Task: estimate the r2SCAN result for Ga3AlSb4 (space group Amm2).
Answer: calculated minimum direct energy gap 0.558 eV